Simulation summary

## CoOsNbO<sub>6</sub> (P4<sub>2</sub>nm)
r2SCAN meta-GGA results
calculated density: 7.35 g/cm^3
cohesive energy: 5.87 eV atom⁻¹